Computed values

| Crystal | Case | Method | Remark | E_max(covered) − E_max(clean) along the proposed path, each referenced to the gas [eV] |
|---|---|---|---|---|
| reaction Ni(iPr-dad)2* → Ni(iPr-dad)* + iPr-dad* on Al/Ni-terminated NiAl(110) precovered with 12.2 Al per nm² | 1.64 nm² cell, iPr-dad: 1,4-diisopropyl-1,4-diazabutadiene | optB88-vdW//rev-vdW-DF2 | the same calculation in rev-vdW-DF2 missed its lab check on clean surfaces' barriers; the barrier may be too high, as the path starts above the reactants' lowest state; no saddle was found on the path; it binds differently on the clean surface; the clean surface's value is doubtful | 0.98 |
| dissociation of adsorbed CO into adsorbed C and O atoms on Mo(321) with 9.0 preadsorbed CO per nm² | 1.11 nm² cell | r2SCAN+rVV10//rev-vdW-DF2 | the same calculation in rev-vdW-DF2 missed its lab check on clean surfaces' barriers; the layer has a lower arrangement that the search missed; the surface itself rearranges; counts from the reactant's rearranged layer; the search may have missed a lower arrangement of the layer; no saddle was found on the path | 0.57 |
| reaction Al(C2H5)3* → Al(C2H5)2* + C2H5* on Al-terminated θ-CuAl2(001) precovered with 1.1 iPr-amd per nm² | 1.83 nm² cell, iPr-amd: N,N'-diisopropylacetamidinate | RPBE//rev-vdW-DF2 | no saddle was found on the path; the clean surface's cell may differ in width | 0.49 |
| the reaction SiCl4* → SiCl3* + Cl* on Si-terminated Mo3Si(110) precovered with 14.8 F per nm² | 1.35 nm² cell | rev-vdW-DF2 | this method missed its lab check on clean surfaces' barriers; the layer has a lower arrangement that the search missed; the barrier may be too high, as the path starts above the reactants' lowest state; the surface itself rearranges; the layer rearranges into a higher form than its reference, and a lower one may exist; may include a further rebuilding of the surface; no saddle was found on the path; the clean surface's value is doubtful | 2.03 |